At the DFT-LDA level, MgMn3Se3Te (P3m1) (remark: not the ground state; doubtful: it includes the strain energy of another functional's geometry) shows an E_form of -0.10 eV/atom.
At the r2SCAN+D3(BJ) level, AlCl5H2 (P1) shows an E_form of -1.19 eV/atom.
At the RPA@PBEsol level, AlIr2Mn (P4/mmm) (remark: doubtful: it includes the strain energy of another functional's geometry) shows an E_form of -0.62 eV/atom.
According to BLYP, C4TaTi2W (P3m1) (remark: doubtful: it includes the strain energy of another functional's geometry) has an E_form of -0.30 eV/atom.
According to hybrid DFT (HSE06), CdMgO3Zn (R3m) has an E_form of -1.72 eV/atom.
According to LAK, CoMo4Si (I422) (remark: doubtful: it includes the strain energy of another functional's geometry) has an E_form of -0.05 eV/atom.
According to DFT (PBEsol), CaGePdSi2 (I4mm) has an E_form of -0.57 eV/atom.
At the DFT (r2SCAN) level, GeNiTi (P-62m) shows an E_form of -0.67 eV/atom.